When Ni on the Al site in wurtzite AlN (P63mc) (charge +1, spin 1, about C3v symmetry, nucleus: Al with 4 N at 1.87 to 1.94 Å, 3.13 Å from the atom with the most spin, mean of 3 alike) is calculated with r2SCAN on HSE06 geometries (remark: may be spin-contaminated; the isotropic part lacks core polarization), the ²⁷Al isotropic hyperfine coupling constant is 4.80 MHz and the axial part b of the aluminum-27 hyperfine interaction (A∥ = A_iso + 2b) is 0.56 MHz.

When C on Al's site next to La on Al's site in alpha-Al2O3 (R-3c) (charge -2, spin 1/2, about C1 symmetry, nucleus: Al with 3 O at 1.80 to 1.88 Å and 1 C at 2.11 Å, 2.11 Å from the atom with the most spin) is calculated with PBEsol on HSE06 geometries (remark: the isotropic part lacks core polarization), the ²⁷Al isotropic hyperfine coupling constant is 33.2 MHz and the axial part b of the aluminum-27 hyperfine interaction (A∥ = A_iso + 2b) is 3.68 MHz.